gaseous Zr(NH2)(NMe2)2, name: amidobis(dimethylamido)zirconium
functional: PBE0-D3(BJ)//ωB97X-D3(BJ)
remark: not checked against measurements
vertical ionization energy: 5.38 eV
first adiabatic ionization energy: 5.33 eV
electron affinity (adiabatic): 0.01 eV
vertical detachment energy of the anion: 0.16 eV

bare monoclinic HfO2(-111), C atom (bonded to 3 F and C; one of 2 alike) of intact adsorbed hexafluoroacetylacetone (enol), coverage 0.76 per nm²
functional: r2SCAN on r2SCAN+rVV10 geometries
remark: at best metastable, as a reacted form is lower
ground-state Bader charge of C: 1.85 e
final-state Bader charge of C, including the core-hole charge: 0.92 e
number of electrons gained by the adsorbate on core-hole formation from Bader analysis, which overestimates the charge transfer: 0.18